Computed values

When Pt5Ag3 [Amm2] is calculated with rMS-RPBEl, the N(E) within ~0.4 eV of E$_F$ is 0.759 states/eV per atom.